{"formula": "Pt₃AuB₄ (platinum gold boride)", "sg": "C222, #21", "xc": "r2SCAN", "remark": "doubtful: the cell and its end members may not have kept one structure", "energy of mixing from PtB and AuB in the I4/mmm structure [meV/atom]": 38.69}